{"formula": "TaBiO4", "sg": "C2/c, #15", "xc": "r²SCAN+rVV10", "density [g/cm³]": 9.17, "energy above competing phases [meV/atom]": 9, "cohesive energy [eV/atom]": 6.18, "experiment": "TaBiO4 (phase not stated): density 9.149 g/cm³ (from XRD lattice parameters)"}
{"formula": "NbZr2Te7", "sg": "I4/mmm, #139", "xc": "r²SCAN+rVV10", "energy of formation [eV per atom]": -0.79}
{"formula": "SrK3Te", "sg": "P4/nmm, #129", "xc": "r2SCAN", "volume [Å³ per atom]": 61.8}
{"formula": "schafarzikite-type ZnSb2O4", "xc": "HSE06", "energy of formation [eV per atom]": -1.35}
{"formula": "Pd2Na4O (112)", "sg": "I4/mmm, #139", "xc": "r2SCAN", "work function [eV]": 2.61}
{"formula": "Y3Se2S", "sg": "Immm, #71", "xc": "r2SCAN", "net moment [μB per atom]": 0.00}
{"formula": "SnNH3BrCl", "sg": "Cm, #8", "xc": "the Bethe-Salpeter equation (on r²SCAN's bands)", "binding energy of the lowest singlet exciton by the Bethe-Salpeter equation [eV]": 0.673, "height of the first bright exciton above the lowest singlet [meV]": 0.000, "separation of the lowest singlet from the first that isn't dark [meV]": 0.000, "total oscillator strength of the first bright exciton [per nm³]": 6.54, "best-polarised oscillator strength of the first bright exciton [per nm³]": 19.6, "height of the lowest singlet exciton above the lowest triplet [meV]": 454.9}
{"formula": "Al4NiSrSi2 (10-17)", "sg": "R-3m, #166", "case": "spin-paired calculation", "xc": "r2SCAN", "work function [eV]": 3.33}
{"formula": "AuAgSiSe3", "sg": "P21/c, #14", "xc": "derived from AMSET without the carriers' screening of phonons (r²SCAN's bands fitted to HSE06's, with spin-orbit coupling), and from the phonons' Boltzmann equation (r²SCAN+rVV10)", "peak figure of merit with electrons at 600 K for the lattice scaled from 300 K": 1.34}
{"formula": "WSeS", "sg": "P-6m2", "case": "(10-18) surface", "xc": "r²SCAN+rVV10", "remark": "may be polar", "surface energy [J/m²]": 1.54}
{"formula": "PbDy2N (10-10)", "sg": "P63/mmc, #194", "xc": "r2SCAN", "work function [eV]": 3.15}
{"formula": "VOF", "sg": "I4/m, #87", "case": "temperature: 300", "xc": "Boltzmann equation in the hybrid HSE06", "remark": "without scattering by spins, k-mesh untested", "mean lattice thermal conductivity at 300 K by the Boltzmann equation in HSE06 [W/(m K)]": 13.18, "lattice thermal conductivity in its worst direction at 300 K by the Boltzmann equation in HSE06 [W/(m K)]": 7.25, "ratio of the best direction's lattice thermal conductivity to the worst's at 300 K by the Boltzmann equation in HSE06": 3.46}
{"formula": "AgGa2Si2AsP4", "sg": "P1", "xc": "r2SCAN", "calculated least direct gap [eV]": 1.48}
{"formula": "CuBe3AlO5", "sg": "R3m", "xc": "r2SCAN", "energy above competing phases [meV/atom]": 11, "cohesive energy [eV/atom]": 6.00}
{"formula": "AlNi5Te2", "sg": "I4/mmm, #139", "xc": "r²SCAN+rVV10", "remark": "the magnetic order is undecided", "net moment [μB per atom]": 0.00}
{"formula": "Ru2GeSi", "sg": "P21, #4", "case": "temperature: 600, carriers: holes, doping: 19", "xc": "r2SCAN", "ratio of the best axis's peak power factor with holes at 600 K by AMSET to the worst axis's at that doping": 1.3, "peak figure of merit with holes at 600 K for an assumed lattice": 0.63, "holes' deformation potential [eV]": 1.5, "electronic permittivity, as AMSET was given it": 37.7, "static permittivity, as AMSET was given it": 53.9}
{"formula": "ZrHfB4 (11-24)", "sg": "P6/mmm, #191", "xc": "r2SCAN", "work function [eV]": 3.86}
{"formula": "Te2S4O6F2", "sg": "P-1, #2", "xc": "G0W0@r²SCAN", "calculated excess of the least direct gap over the band gap by G0W0, before the exciton [eV]": 0.00}
{"formula": "LiC6", "sg": "Cmmm, #65", "xc": "phonons alone in r²SCAN, at 300 K", "mean free path of electrons at 300 K in r2SCAN [nm]": 27.7}
{"formula": "PtPbSe3", "sg": "Pnma, #62", "xc": "vdW-DF-cx", "energy of formation [eV per atom]": -0.40}
{"formula": "orthorhombic MgGeN2", "xc": "r2SCAN", "density [g/cm³]": 4.42, "energy above competing phases [meV/atom]": -255, "cohesive energy [eV/atom]": 4.53, "experiment": "density 4.41 g/cm³ (X-ray density, X-ray powder diffraction)"}
{"formula": "Tc3W", "sg": "P42/mmc, #131", "xc": "r2SCAN", "bulk modulus [GPa]": 315}
{"formula": "La4O4TeSe", "sg": "Cmmm, #65", "xc": "r²SCAN+rVV10", "energy of formation [eV per atom]": -3.38}
{"formula": "HgAg2GeS4", "sg": "I-4, #82", "xc": "r2SCAN", "energy of formation [eV per atom]": -0.29}